## Ni3CuGa3Al (R3)
r2SCAN results
total magnetic moment per atom: 0.00 μB/atom

## MnRuGa₂ (#225)
r2SCAN results
total magnetic moment per atom: 0.87 μB/atom

## Mg₈Rh₃IrCu₁₂ (#166)
r2SCAN results
total magnetic moment per atom: 0.00 μB/atom

## BaLaScO4 (Pnma)
HSE06 results
total magnetic moment per atom: 0.00 μB/atom